Calculated properties

When a neutral S vacancy in GeSb2STe3 (R3m) (28-atom cell, from the pure elements) is calculated with rev-vdW-DF2, the ΔE<sub>f</sub> is 1.47 eV.

When the neutral point defect v_Ti (3-fold site) in Ti2OSSe (P-6m2) (30-atom host supercell, chemical potentials taken from the elemental phases) is calculated with vdW-DF-C09 (remark: doubtful: it includes the strain energy of another functional's geometry), the ΔE<sub>f</sub> is 2.73 eV.

We ran PBEsol on a neutral Sc interstitial in Sc2YInO6 (R3) (40-atom cell, from the pure elements) and found that its ΔE<sub>f</sub> is 1.26 eV.

When neutral V<sub>O</sub> (4-fold site) in rhombohedral Al<sub>3</sub>InO<sub>6</sub> (R3) (40-atom cell, from the pure elements) is calculated with PBE, the ΔE<sub>f</sub> is 4.51 eV.

We ran vdW-DF-C09 on neutral V<sub>Cd</sub> in rhombohedral ZnCdSe<sub>2</sub> (R3m) (28-atom cell, from the pure elements) (remark: doubtful: it includes the strain energy of another functional's geometry) and found that its ΔE<sub>f</sub> is 2.63 eV.

When neutral V<sub>N</sub> in rhombohedral InGaNAs (R3m) (under -1% of biaxial strain in the (0001) plane (on the ordered crystal's own axes), 28-atom cell, from the pure elements) is calculated with PET-MAD-S 1.6 (machine-learned potential), the ΔE<sub>f</sub> is 1.42 eV.

When a neutral P vacancy (next to 3 Al and 1 Ga) in GaAl4P5 (Imm2) (30-atom cell, from the pure elements) is calculated with PBE, the ΔE<sub>f</sub> is 4.03 eV.

We ran PBE+D3(BJ) on neutral V<sub>Se</sub> (site 2 of 3) in trigonal HfSSe (P3m1) (36-atom cell, from the pure elements) and found that its ΔE<sub>f</sub> is 3.77 eV.

When neutral V<sub>P</sub> (next to 6 Ti) in hexagonal TiWCP (P-6m2) (32-atom cell, from the pure elements) is calculated with PBE, the ΔE<sub>f</sub> is 2.45 eV.

We ran r2SCAN on a neutral Sc vacancy (site 2 of 3) in MgSc7 (P-6m2) (24-atom cell, Sc-rich) and found that its ΔE<sub>f</sub> is 1.77 eV.

We ran PBE on neutral V<sub>Hf</sub> (site 3 of 3) in monoclinic Hf<sub>2</sub>TaNbC<sub>4</sub> (C2/m) (32-atom cell, from the pure elements) (remark: doubtful: it relaxed to a cell whose proportions differ from the given one's by over 8%) and found that its ΔE<sub>f</sub> is 6.33 eV.

When neutral V<sub>Te</sub> (next to 3 Ge and 3 Te) in rhombohedral GeSb<sub>2</sub>Te<sub>4</sub> (R-3m) (28-atom cell, from the pure elements) is calculated with PBEsol, the ΔE<sub>f</sub> is 1.00 eV.

We ran PBEsol+D3(BJ) on neutral In<sub>As</sub> (site 2 of 7) in triclinic In<sub>2</sub>Ga<sub>5</sub>As<sub>7</sub> (P1) (28-atom cell, from the pure elements) (remark: doubtful: it includes the strain energy of another functional's geometry) and found that its ΔE<sub>f</sub> is 1.96 eV.

When neutral V<sub>Ru</sub> in pyrite-type RuTe<sub>2</sub> (24-atom cell, Te-rich) is calculated with MACE-MPA-0 (machine-learned potential), the ΔE<sub>f</sub> is 0.44 eV.

We ran PET-OMat-S (machine-learned potential) on a neutral Cu interstitial in TaMoSe3Te (P3m1) (24-atom cell, from the pure elements) (remark: doubtful: it includes the strain energy of another functional's geometry) and found that its ΔE<sub>f</sub> is 0.88 eV.

When a neutral Se-on-Pb antisite (next to 2 S and 4 Se) in Pb2SSe (P4/mmm) (32-atom cell, from the pure elements) is calculated with PBE (remark: doubtful: it includes the strain energy of another functional's geometry), the ΔE<sub>f</sub> is 2.43 eV.

When neutral V<sub>Cr</sub> in hexagonal MoCrC<sub>2</sub> (P6<sub>3</sub>/mmc) (32-atom cell, from the pure elements) is calculated with PBEsol, the ΔE<sub>f</sub> is 6.02 eV.

We ran SevenNet-0 (machine-learned potential) on neutral V<sub>Nb</sub> in trigonal NbWSe<sub>3</sub>Te (P3m1) (24-atom cell, from the pure elements) (remark: doubtful: it includes the strain energy of another functional's geometry) and found that its ΔE<sub>f</sub> is 3.53 eV.

We ran LDA on neutral Ga<sub>i</sub> in trigonal Ga<sub>2</sub>CO (P3m1) (36-atom cell, from the pure elements) (remark: doubtful: it includes the strain energy of another functional's geometry) and found that its ΔE<sub>f</sub> is 1.29 eV.

When a neutral Si vacancy (site 1 of 4) in GeSi4C4Sn (P3m1) (30-atom cell, from the pure elements) is calculated with PET-OMat-S (machine-learned potential), the ΔE<sub>f</sub> is -1.02 eV.

We ran PET-OMAD-S (machine-learned potential) on neutral N<sub>i</sub> in trigonal Zr<sub>3</sub>CN<sub>2</sub> (P-3m1) (24-atom cell, from the pure elements) and found that its ΔE<sub>f</sub> is 2.48 eV.

We ran PBE on neutral H<sub>i</sub> in hexagonal TiP (P6<sub>3</sub>/mmc) (32-atom cell, P-rich) (remark: doubtful: it includes the strain energy of another functional's geometry) and found that its ΔE<sub>f</sub> is 0.82 eV.

When neutral C<sub>i</sub> in hcp Ru (P6<sub>3</sub>/mmc) (36-atom cell, from the pure elements) is calculated with PBEsol (remark: doubtful), the ΔE<sub>f</sub> is 1.78 eV.

When neutral V<sub>Te</sub> in trigonal Te (27-atom cell, from the pure elements) is calculated with PBE+D3(BJ) (remark: doubtful), the ΔE<sub>f</sub> is 0.80 eV. When Te (P3121) is measured, the vacancy formation energy is 0.8 eV (single crystal, approximate, from quenched-in acceptor concentration attributed to vacancies, quenching).